When ordered Cs₀.₅Na₀.₅ZnAs₀.₅P₀.₅ (space group Pm) (2:2 superlattice) is calculated with HSE06 hybrid DFT, the mass per unit volume is 4.229 g cm⁻³, the mean nearest-neighbor separation is 2.767 angstrom, the lattice constant a is 8.377 angstrom, the b-axis length is 4.189 angstrom, the lattice parameter c is 8.786 angstrom and the lattice parameter β (conventional cell) is 90.13 deg.

When Ga2AsP (space group Pca21) (2 + 2 superlattice) is calculated with HSE06 hybrid DFT, the average distance between As and its 4 nearest neighbours is 2.451 angstrom.

We ran r2SCAN meta-GGA on CsZnAs (space group P63/mmc) and found that its hole eff. mass (directional harmonic avg.) is 0.135 m₀, its G_VRH is 23.26 GPa, its Young's modulus (Voigt–Reuss–Hill average) is 56.80 GPa, its C11 is 87.76 GPa, its C12 is 24.94 GPa and its C13 is 8.77 GPa.

When VGeO₂ (space group R3̄m) is calculated with BEEF-vdW (remark: doubtful: it includes the strain energy of another functional's geometry), the E_f is -1.64 eV per atom.

We ran WC on CaLaTeSe (space group P4/mmm) (1:1 superlattice) (remark: doubtful: it includes the strain energy of another functional's geometry) and found that its E_f is -1.74 eV per atom.

When W2CoNi (space group I4/mmm) is calculated with r2SCAN meta-GGA (remark: doubtful), the atomic volume is 13.1 Å³/atom.

When SiGeO4 (space group P21) (4 + 4 superlattice) is calculated with rigid-ion Morse (force field), the atomic volume is 17.7 Å³/atom.

We ran HSE06 hybrid DFT on La₂TeSO₂ (space group C2/m) (4:4 superlattice) and found that its theoretical E_gap is 1.06 eV.